Computed values

Q: What does r2SCAN+rVV10 give for an isolated slab of 10 cation layers cleaved from bulk rutile TiO2 (P42/mnm) along the (001) plane (ε_xx = ε_yy = -2%, clean slab) (remark: not checked against measurements)?
A: The σ_xx of the identically strained bulk (x ∥ 4.49 Å in-plane lattice vector, tensile > 0) is -8.42 GPa, the in-plane normal stress of the equally strained bulk transverse to the 4.49 Å lattice vector (positive in tension) is -8.42 GPa, the bulk shear stress magnitude τ at the same strain (in-plane, along the 4.49 Å cell edge) is 0.27 GPa, the in-plane surface stress τ in the direction of the 4.49 Å cell vector (positive in tension) is 1.98 N/m, the surface stress perpendicular to the 4.49 Å cell edge (tensile positive) is 1.98 N/m and the absolute in-plane shear surface stress parallel to the 4.49 Å cell edge is 0.07 N/m.